beta-trisilicon tetranitride, Cd_Si, charge state 0, S = 1, approximately Cs symmetry; HSE; total spin population on the Cd atoms 0.03 electrons; total spin population on the N atoms 1.96 electrons; total spin population on the Si atoms 0.01 electrons